Calculated properties

r2SCAN predicts that a freestanding 1.19-nm-thick (111)-oriented thin film of gold (Au) [Fm-3m] (5 layers of atoms, upper face decorated with ordered chlorine adatoms at an areal density of 6.8 nm⁻²) has an electronic density of states D(EF) per atom of the conducting material of 0.362 states/(eV atom).
G0W0@ωB97X-D3(BJ)//ωB97X-D3(BJ) gives gaseous c-C4H7F (name: fluorocyclobutane) (remark: not checked against measurements) an electron binding energy of occupied level 11, numbered downward from the highest with degenerate levels taken together of 21.8 eV, an electron binding energy of occupied level 12, numbered downward from the highest with degenerate levels taken together of 22.1 eV, an electron binding energy of occupied level 13, numbered downward from the highest with degenerate levels taken together of 26.9 eV and an electron binding energy of occupied level 14, numbered downward from the highest with degenerate levels taken together of 37.0 eV.
PBE0-D3(BJ)/SMD//B3LYP-D4 with 12 explicit outer waters gives the aqueous equilibrium [Pt(NH2OH)(H2O)3]²⁺ + NH2OH ⇌ [Pt(NH2OH)2(H2O)2]²⁺ + H2O (ligand, in any protonation state: hydroxylamine) (remark: the same calculation in ωB97M-V/SMD missed its lab check; the method's mean absolute error on like measurements is 3.3 log units) a log10 of the complex formation constant at 25 °C of 9.9.
TASK on r²SCAN geometries gives InN (space group P63mc) with 2.78% O occupancy of the N sites (8.9×10²⁰ O atoms per cm³) (without spin-orbit coupling, periodic arrangement of neutral dopant atoms, undoped bulk r2SCAN cell dimensions) (remark: not checked against measurements) a number of free electrons per dopant atom of 1.
RPBE//r²SCAN+rVV10 predicts that the ligand transfer F* + SiF2Cl2 → Cl* + SiF3Cl, which hands Cl to a top Hf atom (originally bonded to 5 F and 3 O) on F-terminated m-HfO2(-111) (18.3 F nm⁻²) (lateral cell area of 1.31 nm²) (remark: not checked against measurements; the starting site has a lower form; the surface is metastable, as it has a lower form) has an initial-state adsorption energy E_ads (negative values indicate binding) of 0.49 eV, an energy change from the separated reactants to the products as adsorbed, desorption not included of 1.29 eV and an energy of reaction from isolated reactants to desorbed products, with the surface in its most stable structure found of 0.09 eV.
r²SCAN+rVV10 gives Hf0.25Zr0.75O2:Ba (Pca2₁, 3.12% cation-site substitution, 1.56% of O sites vacant for charge balance) (stress-free, single Zr24Hf7BaO63 special quasirandom structure, collective polarization reversal through the Pbcm intermediate with oxygen crossing the cation planes) a volume per cation site at the transition state of 33.31 Å3 and a calculated E_gap (at the transition state) of 3.89 eV.
PBEsol on HSE06 geometries predicts that a substitutional vanadium impurity at the Al site in 2H-aluminum nitride (charge 0, spin 1, about C3v symmetry, nucleus: N with 3 Al at 1.87 to 1.89 Å and 1 V at 1.97 Å, 1.97 Å from the atom with the most spin, mean of 3 alike) has a ¹⁴N Fermi contact hyperfine constant of -2.92 MHz, a nitrogen-14 anisotropic hyperfine parameter (A∥ − a)/2 of -0.45 MHz, an e²Qq/h (¹⁴N) of -0.08 MHz and a Voronoi spin population of the atom of 0.026 electrons.
r2SCAN gives Mg on Si's site next to interstitial F in 4H-SiC [P63mc] (4H polytype, charge 0, Cs symmetry, local vibrational mode: the 2nd highest of 6, mainly a stretch of C-F) (remark: may lie within the host's longitudinal optical band) a harmonic isotopic frequency shift on replacing ²⁴Mg with ²⁶Mg at the defect's Mg site of -0.9 cm-1.
HSE06 gives a complex of a Si vacancy defect and a substitutional P impurity at the Si site in low quartz (silica) (μ_tot(q = 0) = 1 μB, μ_tot(q = -1) = 0 μB, q = -1 in a metastable atomic configuration) a (0/-) CTL above the VBM of 4.37 eV and a (0/-) CTL below the CBM of 3.45 eV.
PW6B95-D3(BJ)//ωB97X-D3(BJ) gives the reactant complex of the gas-phase abstraction Ru(CH3)Cp(CO)2 + O → Ru(CH2)Cp(CO)2 + OH (S = 1) (remark: not checked against measurements) a H − H(separated reactants) at 298 K of -27.3 kJ mol⁻¹.
ωB97M-V/SMD//B3LYP-D4 gives the intermediate in the aqueous oxidation of the Si-P bond of SiH2(OH)-PH2 (a cluster model of phosphorus-doped silicon) by peracetic acid with HF (3 further explicit waters, etchant at 1 mol/L, its parts already together, multistep oxidation; at this point: adduct) a Wiberg bond index of the Si–P bond to the leaving group of 0.95, a central Si atomic charge (IAO) of 0.98 e and a leaving P atom charge (IAO) of -0.18 e.
r²SCAN+rVV10 predicts that polar orthorhombic (Pca21) Hf0.5Zr0.5O2 with Ti on 12.5% of the cation sites ((001) film at -2% biaxial strain, one quasi-random Hf14Zr14Ti4O64 cell) has a mean Born effective charge on Ti atoms of 5.23 e, a mean Born effective charge on Hf atoms of 5.31 e, a mean Born effective charge on Zr atoms of 5.38 e and a mean Born effective charge on O atoms of -2.66 e.
DD-PBE0 on HSE06 geometries gives Al on Zr's site next to Ta on Hf's site in HfZrO4 [Pc] (polar orthorhombic phase, Hf and Zr in alternate (001) planes, charge +1, spin 1/2, about C1 symmetry, nucleus: Zr with 7 O at 2.04 to 2.30 Å, 3.67 Å from the atom with the most spin) (remark: hardly checked against measurements for such a metal; a lower, rearranged state exists; the isotropic part lacks core polarization) a b(⁹¹Zr) (axial hf coupling, A∥ = a + 2b) of 0.16 MHz.
PBEsol gives antipolar o-Hf0.5Zr0.5O2 (Pbca) with 3.12% Be cation substitution compensated by 1.56% vacancies on the O sublattice (in-plane cell vectors of the polar phase's (001) plane scaled by 0% biaxial strain, own orientation of lowest energy, one special quasi-random Zr16Hf15BeO63 cell) (remark: not checked against measurements) a relative energy (polar Pca2_1 film = 0) of -4.1 meV per formula unit.
DD-PBE0 + transition-state theory with r²SCAN prefactors gives oxygen vacancy in amorphous In–Ga–O (In:Ga = 1:2) (realization no. 6 of the 180-atom cell) (remark: a learned potential made the glass; not checked against measurements; corrected for the glass's own relaxation) a log₁₀(D₀ / cm² s⁻¹) for charge state +2, 100–400 °C of -0.4.
r²SCAN+rVV10 on rev-vdW-DF2 geometries predicts that an ordered monolayer of the sulfonic acid C10H5F17O3S (R-SO3H → RSO3* + ½ H2, R = 1H,1H,2H,2H-perfluorodecyl) on bare (100)-oriented copper surface (3.16 molecules per square nanometre, with 1 in the computational cell) (remark: not checked against measurements) has a SAM formation energy per molecule vs the unfunctionalized surface and gas-phase precursor (negative if exothermic) of -2.53 eV and a surface work function prior to functionalisation of 4.66 eV.